{"compound": "CsLuO2", "space_group": "R-3m, rhombohedral", "method": "G0W0@r2SCAN, before the exciton", "calculated G₀W₀ quasiparticle gap (excitonic effects neglected) [eV]": 4.50}
{"compound": "KNa2P", "space_group": "Fm-3m, cubic", "method": "G0W0@r2SCAN, before the exciton", "calculated G₀W₀ quasiparticle gap (excitonic effects neglected) [eV]": 2.33}
{"compound": "O8P2SrTi", "space_group": "C2/m, monoclinic", "method": "G0W0@r2SCAN, before the exciton", "calculated G₀W₀ quasiparticle gap (excitonic effects neglected) [eV]": 5.39}
{"compound": "MgMoO4 (magnesium molybdate)", "space_group": "F-43m, cubic", "method": "G0W0@r2SCAN, before the exciton", "calculated G₀W₀ quasiparticle gap (excitonic effects neglected) [eV]": 8.11}
{"compound": "K3VO4 (tripotassium orthovanadate)", "space_group": "P21/m, monoclinic", "method": "G0W0@r2SCAN, before the exciton", "calculated G₀W₀ quasiparticle gap (excitonic effects neglected) [eV]": 6.81}
{"compound": "CaO2Sr", "space_group": "I41/amd, tetragonal", "method": "G0W0@r2SCAN, before the exciton", "calculated G₀W₀ quasiparticle gap (excitonic effects neglected) [eV]": 5.98}
{"compound": "CsGaHO10P3", "space_group": "P2/c, monoclinic", "method": "G0W0@r2SCAN, before the exciton", "calculated G₀W₀ quasiparticle gap (excitonic effects neglected) [eV]": 8.74}
{"compound": "BPO4 (boron orthophosphate)", "space_group": "C2221, orthorhombic", "method": "G0W0@r2SCAN, before the exciton", "calculated G₀W₀ quasiparticle gap (excitonic effects neglected) [eV]": 10.75}